DFT results

detailed balance with unit sticking on rev-vdW-DF2 run on adsorbed SiCl2 on the Mo–Si-terminated t-MoSi2(110) surface (t = tetragonal) (remark: this method missed its lab check on binding energies) finished: common logarithm of the desorption rate coefficient k_des in s⁻¹ at 200 °C = -8.9, common logarithm of the desorption rate coefficient k_des in s⁻¹ at 300 °C = -4.4, common logarithm of the desorption rate coefficient k_des in s⁻¹ at 400 °C = -1.3
r2SCAN+rVV10//rev-vdW-DF2 run on CH3CH2OH* → CH3CH2O* + H* on Rh(111) already carrying 3.0 × 10¹⁴ CH2CHCH2/cm², 1.01 nm² surface supercell (remark: the same calculation in rev-vdW-DF2 missed its lab check on clean surfaces' barriers; any barrier to entering the layer is left out; the slab's lower magnetic state isn't used) finished: transition-state energy relative to the gas-phase reactant = -0.09 eV